Computed values

Compound; Case; Method; Remark; Result
conversion of adsorbed CHCH(O)CHC and adsorbed oxygen into adsorbed CCHCH(C)O and adsorbed OH on Ru(0001); -; rev-vdW-DF2; this method missed its lab check; activation barrier with respect to the separately adsorbed reactants 1.58 eV
hydroxylated α-Al₂O₃(0001) (15.3 bridging OH/nm²); "F atom (bonded to Si; accepting 2 H bonds from O; one of 4 alike) of intact adsorbed SiF4, adsorbate coverage of 0.73 per nm²"; r²SCAN+rVV10; a bond of the surface opens; "internuclear distance of the fluorine-silicon bond 1.68 angstrom; shortest d(H···A) of the accepted O–H···A hydrogen bonds 1.76 angstrom; perpendicular height above the outermost heavy atom of the adsorbate-free substrate 2.1 angstrom"
N on O's site in amorphous InGaZnO4 (cooled at 270 K/ps); at an O site originally bonded to Ga at 1.82 Å, In at 2.14 Å, In at 2.32 Å, Fermi level at the conduction band minimum, against ½N2 and ½O2; DD-PBE0; "a learned potential made the glass; not checked against measurements, and a related check on crystals missed; a single hole may be bound too weakly; one site in one model"; E^f (q = 0) 4.56 eV
*CHOH → *COH + *H on C54-TiSi₂(111) (Si-terminated); -; harmonic transition-state theory on r²SCAN+rVV10//rev-vdW-DF2; the same calculation in rev-vdW-DF2 missed its lab check on barriers; "base-10 logarithm of the forward reaction rate constant in s⁻¹ at 200 °C 6.3; base-10 logarithm of the forward reaction rate constant in s⁻¹ at 300 °C 7.5; base-10 logarithm of the forward reaction rate constant in s⁻¹ at 400 °C 8.4; log10 of the reverse rate constant in s⁻¹ at 300 °C, per site at unit coverages 7.8"